Computed values

1. (100)-oriented SnNi2La2 surface (P4/mbm, tetragonal), 3.7 Å film: HSE06 vacuum work function 2.33 eV
2. Ni14CrNb (P4/mmm, tetragonal), neutral nickel-site vacancy (V_Ni) (site 3 of 5), 32-atom cell: PBEsol density of electronic states g(E) within roughly 0.4 eV on either side of the Fermi level 1.481 states/eV per atom, spin polarisation near the Fermi level -14.06 %, net magnetic moment of the simulation cell (spin only) 7.804 μ_B, largest atomic spin magnetic moment 1.249 μ_B